Calculated properties

Sr2GaTaO6 (strontium gallium tantalate) [#12] by r2SCAN + spin-orbit coupling => valence spin splitting 0.00 meV, valence spin splitting coefficient α 0.00 eV Å, conduction split off energy 0.36 eV, conduction spin splitting 0.00 meV, conduction spin splitting coefficient α 0.00 eV Å
Tl2AcNp3O12 [#12] by r2SCAN+U => mean Bader charge (Tl) 0.84 e, mean Bader charge (Ac) 2.36 e, mean Bader charge (Np) 2.88 e, mean Bader charge (O) -1.06 e
C11H18O4 [#2] by HSE06 => calculated band gap 6.6 eV
AgZnIrF6 [#163] by r2SCAN shifted to the HSE06 gap => refractive index at long wavelengths 1.64, electronic permittivity 2.69, refractive index at 589 nm 1.66, birefringence at long wavelengths 0.032, birefringence at 589 nm 0.033, Abbe number 39
Sr2PbS3 [#71] by r2SCAN+rVV10 => formation energy -1.9 eV/atom
Sc6Ni2Ga [Immm] by r2SCAN => interband ε2 (3 eV) 12, interband ε2 (5 eV) 6.9
Y2Ir4ZnSn3 [#115] by r2SCAN => mean Bader basin volume (Y) 16.2 Å³, mean Bader basin volume (Ir) 24.9 Å³, mean Bader basin volume (Zn) 13.8 Å³, mean Bader basin volume (Sn) 18.7 Å³
Pd3Pb2As [Cmc21] by r2SCAN => interband ε2 (0.5 eV) 77, interband ε2 (0.75 eV) 74, interband ε2 (1 eV) 58, interband ε2 (1.25 eV) 41, interband ε2 (1.5 eV) 31, interband ε2 (2 eV) 20